Calculated properties

Pt-Ni-Ag-Al compound PtNiAgAl3 (space group P3m1), (11-20) surface plane, 5.8 Å thick film by EV93 => near-Fermi-level density of states (DOS, window half-width ≈ 0.2 eV) 0.436 states/eV per atom
2H-gallium monosulfide, point defect Pb_Ga, 25% Pb doping by r2SCAN+rVV10 => calculated HOMO-LUMO gap 0.000 eV
Cu2HgBr3I (space group P1) by HSE06 => calculated maximum gap around the Fermi energy 1.748 eV, calculated HOMO-LUMO gap 1.748 eV
magnesium tetraboride (space group Pnma), point defect Pd_Mg, substitution level 1/8 by PBEsol => calculated maximum gap around the Fermi energy 0.343 eV, calculated HOMO-LUMO gap 0.000 eV
Ba-Pt-In compound Ba2Pt2In (space group C2/c), (0 1 0) surface plane, 9.3 Å thick film by r2SCAN => γ_surf 0.82 J/m2
Nb2In5 (space group P4/mbm) by r2SCAN => lattice constant a 10.09 Å, cell parameter along the c axis 2.978 Å, calculated density 8.329 g/cm³, average nearest-neighbor distance 2.973 Å, min. internuclear distance 2.965 Å
nickel platinum fluoride Ni2PtF8 (space group C2/m), (1 1 0) surface plane, 10.8 Å thick film by r2SCAN (remark: not the ground state) => electron affinity (EA) 5.02 eV
Bi2Sb2Se3Te3, free-standing 2D crystal by LAK => ionization potential (IP) 5.41 eV
yttrium niobium boride YNb2B6, (10-10) slab, approximately 14 Å in thickness, {11-20}-oriented with respect to the parent hexagonal axes by HSE06 => calculated bandgap 0.00 eV
ScFe4Al8 (space group I4/mmm), neutral Sc-on-Fe antisite, 26-atom cell, from the pure elements by r2SCAN+rVV10 (remark: doubtful: it includes the strain energy of another functional's geometry) => ΔE_f 1.94 eV
In4GaAsSb4 (space group R3m), point defect As_In^{×} (site 1 of 4), 30-atom simulation cell by LDA => near-Fermi-level density of states (DOS, window half-width ≈ 0.4 eV) 0.132 states/eV per atom
magnesium zinc oxide MgZn7O8 (space group Cm), point defect V_Zn^{×} (site 6 of 7), 32-atom cell, chemical potentials of the pure elements by PET-OMat-S+D3(BJ) (machine-learned potential) => ΔE_f 5.55 eV